Calculated properties

LiTlI2 [Cmcm] was studied in DFT-HSE06 (remark: without LO-TO splitting), where its highest zone-center phonon equals 301 cm⁻¹.
ZrNbAs [I4/mmm] (+1.6% isotropic strain within the (001) plane) was studied in optB88-vdW (remark: without LO-TO splitting), where its highest zone-center phonon equals 254 cm⁻¹.
Na2CaGeCl6 [R3] (-2.25% biaxial strain in the (0001) plane) was studied in DFT-r2SCAN (remark: without LO-TO splitting), where its highest zone-center phonon equals 245 cm⁻¹.
Cd3ZnSe2Te2 [Amm2] was studied in DFT-PBEsol (remark: without LO-TO splitting), where its highest zone-center phonon equals 180 cm⁻¹.
W2CrSi2C5 [P3m1] (using the W2HfSi2C5 cell parameters) was studied in DFT-r2SCAN (remark: without LO-TO splitting), where its highest zone-center phonon equals 690 cm⁻¹.
MgGaAlSeS2Te [P1] was studied in DFT-r2SCAN (remark: without LO-TO splitting), where its highest zone-center phonon equals 432 cm⁻¹.
Mg2PtO4 [Cmmm] was studied in DFT-PBEsol (remark: without LO-TO splitting), where its highest zone-center phonon equals 586 cm⁻¹.
Pb5Si2C [P3m1] was studied in SevenNet-0 (machine-learned potential) (remark: without LO-TO splitting), where its highest zone-center phonon equals 832 cm⁻¹.
Within PET-OMat-S (machine-learned potential), Sn3Pb3S2Se4 [C2] (-0.5% isotropic strain within the (010) plane) (remark: without LO-TO splitting) is found to have a highest zone-center phonon of 190 cm⁻¹.
BeCdZn3Se5 [Imm2] was studied in DFT-r2SCAN (remark: without LO-TO splitting), where its highest zone-center phonon equals 496 cm⁻¹.
Within DFT-PBEsol, IrAg7 [Fm-3m] (+3% isotropic strain within the (001) plane) (remark: without LO-TO splitting) is found to have a highest zone-center phonon of 190 cm⁻¹.
MgCdSi2P4 [I-4] (+1.2% isotropic strain within the (001) plane) was studied in HISS (remark: without LO-TO splitting), where its highest zone-center phonon equals 507 cm⁻¹.
KAlS3 [Cmc21] was studied in DFT-r2SCAN (remark: without LO-TO splitting), where its highest zone-center phonon equals 512 cm⁻¹.
Within DFT-r2SCAN, Cu4As [I4/m] (remark: without LO-TO splitting) is found to have a highest zone-center phonon of 205 cm⁻¹.
Within Stillinger-Weber (force field), Hg2Zn3SSe4 [R3m] (remark: without LO-TO splitting) is found to have a highest zone-center phonon of 408 cm⁻¹.
Within DFT-PBEsol, Ba3InO4F [I4/mcm] (remark: without LO-TO splitting) is found to have a highest zone-center phonon of 591 cm⁻¹.
Within PET-OMat-S (machine-learned potential), CsRbLi4BiSb [Pmm2] (2 GPa) (remark: without LO-TO splitting) is found to have a highest zone-center phonon of 404 cm⁻¹.
In2Al2N3P [Pmm2] was studied in DFT-r2SCAN (remark: without LO-TO splitting), where its highest zone-center phonon equals 631 cm⁻¹.
Within DFT-PBEsol, LaAgZnIn [F-43m] (remark: without LO-TO splitting) is found to have a highest zone-center phonon of 146 cm⁻¹.
Within DFT-r2SCAN, Ag2CdSnTe4 [I-42m] (remark: without LO-TO splitting) is found to have a highest zone-center phonon of 182 cm⁻¹.
Within DFT-r2SCAN, RuPtP [F-43m] (remark: without LO-TO splitting) is found to have a highest zone-center phonon of 313 cm⁻¹.
CaPdTe [P-6m2] was studied in PET-MAD-S 1.6 (machine-learned potential) (remark: without LO-TO splitting), where its highest zone-center phonon equals 195 cm⁻¹.
Within DFT-PBEsol, NbV3CN3 [P3m1] (remark: without LO-TO splitting) is found to have a highest zone-center phonon of 723 cm⁻¹.
B2Al2P3Sb [R3m] was studied in DFT-PBEsol (remark: without LO-TO splitting), where its highest zone-center phonon equals 762 cm⁻¹.
Within DFT-r2SCAN, Ag2CdGeSe3Te [Cm] (+1.6% isotropic strain within the (010) plane) (remark: without LO-TO splitting) is found to have a highest zone-center phonon of 256 cm⁻¹.
In3AlP2As2 [R3m] was studied in DFT-r2SCAN (remark: without LO-TO splitting), where its highest zone-center phonon equals 428 cm⁻¹.
Within r2SCAN+D3(BJ)-ATM, BaPdO3 [C2/m] (remark: without LO-TO splitting) is found to have a highest zone-center phonon of 599 cm⁻¹.
Ga2Se2Te [I41md] (under uniaxial strain of +0.5% in the [001] direction) was studied in DFT-PBEsol (remark: without LO-TO splitting), where its highest zone-center phonon equals 283 cm⁻¹.
Mg2CoAg [P4/mmm] was studied in PET-OMAD-S (machine-learned potential) (remark: without LO-TO splitting), where its highest zone-center phonon equals 306 cm⁻¹.
In2Ga3P5 [R3m] was studied in DFT-r2SCAN (remark: without LO-TO splitting), where its highest zone-center phonon equals 380 cm⁻¹.
Within DFT-PBEsol, Ba2ZnAl [R3m] (remark: without LO-TO splitting) is found to have a highest zone-center phonon of 242 cm⁻¹.
Within DFT-PBEsol, KLi2VO4 [I-42m] (remark: without LO-TO splitting) is found to have a highest zone-center phonon of 819 cm⁻¹.